Compound, Symmetry, System, Theory, Remark, Result
MnO6PdPt, "P-31c, No. 163", in the ferromagnetic phase, rev-vdW-DF2, -, largest atomic spin magnetic moment 2.742 μ_B
AgPSeTe, "R3m, No. 160", -, DFT-LDA, doubtful: the gap is so narrow that the bands may be inverted, electron band mass 0.06 m₀
C6H5ClN2, "P-1, No. 2", at p = 2 GPa, PET-OMat-S+D3(BJ) (machine-learned potential), without LO-TO splitting, highest phonon wavenumber at q = 0 (without LO–TO splitting) 3187 cm-1
O6Rb2RuSc, "Fm-3m, No. 225", -, MACE-MPA-0 (machine-learned potential), -, longitudinal wave velocity of the polycrystalline aggregate 6.492 km/s; polycrystalline transverse sound velocity 3.633 km/s; Debye temperature derived from elastic moduli 504.5 K
Mo2Pt2W, "I4mm, No. 107", -, EAM (force field), doubtful: it relaxed to a cell whose proportions differ from the given one's by over 8%, atomic volume 16 Å³/atom
Mo2ReS4Se2, "Cm, No. 8", ε_biax = -1.5% in the (001) plane, rev-vdW-DF2, -, total energy per atom referenced to zero strain 3.264 meV atom⁻¹; avg. in-plane stress (+ = tension) -1.862 GPa
Sr6SbP5, P31m, -, r2SCAN+D3(BJ), -, calculated Eg^dir 1.299 eV
Lu3MgRh3Zn2, "Amm2, No. 38", -, PET-MAD-S 1.6 (machine-learned potential), -, atomic volume 18 Å³/atom
SbSeSi, "P4/nmm, No. 129", -, mBEEF, -, DOS within ~0.2 eV of EF 0.574 states/eV per atom
FeMnNi9Pt, "P4mm, No. 99", -, DFT (PBEsol), -, DOS within ~0.4 eV of EF 1.199 states/eV per atom; near-EF spin polarization -29.14 %; largest atomic spin magnetic moment 3.192 μ_B
CaCo2Sn2, I4/mmm, -, PET-OMat-S (machine-learned potential), -, Voigt–Reuss–Hill shear modulus 28.11 GPa; VRH Young's modulus 74.72 GPa; elastic constant C11 109.7 GPa; elastic constant C12 43.57 GPa; elastic constant C13 59.03 GPa; elastic constant C33 117.1 GPa
AuI4O12Rb, "C2, No. 5", -, PBEsol+D3(BJ), doubtful: it includes the strain energy of another functional's geometry, heat of formation -0.5 eV/atom
Ge7Si6C, R3m, at 12 GPa, r2SCAN meta-GGA, -, DOS within ~0.4 eV of EF 0.069 states/eV per atom
F2O6Sb2Zr, "P-3m1, No. 164", -, SevenNet-0+D3(BJ) (machine-learned potential), -, atomic volume 15 Å³/atom
Zr2Ti2Hg, Cmmm, -, DFT-LDA, -, calculated band-gap energy 0.0 eV
AuCd4, "I4/mmm, No. 139", -, PET-MAD-S 1.6 (machine-learned potential), -, lowest ω_opt(Γ) (< 0 if imaginary) 21.30 cm-1